Q: What does PBEsol give for tetragonal LaY₃Ag₂ [P4/mmm, #123] (uniaxial strain ε = +2.4% along [110])?
A: The volume is 26.5 Å³/atom.